First-principles data

formula	space group	case	method	remark	result
InAl4Sb5	I-4m2	(100) surface, 8.8 Å film	WC	-	VBM depth below vacuum 4.7 eV
Sr2Ni3	Immm	(100) surface, 6.3 Å film	LDA	doubtful: it includes the strain energy of another functional's geometry	surface energy per unit area 1.1 J m-2
CaPtAl intermetallic	P4/nmm	(100) face, film 6.3 angstroms in thickness	r²SCAN	-	surface energy per unit area 1.1 J m-2
Heusler ZrAu2In	Fm-3m	neutral H interstitial, 32-atom cell, from the pure elements	MACE-MPA-0 (machine-learned potential)	-	E_f 0.7 eV